At the r2SCAN meta-GGA level, P63mc 4H-SiC with 0.781% substitution of Si by In (3.8×10²⁰ cm⁻³) (neutral dopants in periodic images, 4 C neighbours (hexagonal site), cell of undoped host at r2SCAN, 3m) (remark: not checked against measurements; another form is close in energy, and other methods may prefer it) shows an avg. NN bond length at the In atom of 2.126 Å, a shortest In nearest-neighbor distance of 2.113 Å, a maximum In–ligand bond length of 2.130 Å, a shift of In away from its nominal lattice site of 0.02 Å, a total magnetization per dopant atom of 0.44 μ_B and an average nearest-neighbor distance of the replaced atom in the undoped crystal of 1.888 Å.